Calculated properties

Ba3RaPd2O6 [#5] was studied in GAM (remark: doubtful: the cell and its end members may not have kept one structure), where its energy of mixing ΔE_mix (reference states: Ra2PdO3 and Ba2PdO3, both in space group Immm) equals 2.089 meV atom⁻¹.